Calculated properties

According to GGA-PBE, tetragonal Fe2CoNi intermetallic [P4/mmm] has a formation energy from the elements of 0.00 eV per atom.
According to PET-OMat-S (machine-learned potential), MgVAsP [P-3m1] (4 + 4 superlattice) has a bulk modulus B of 88 GPa.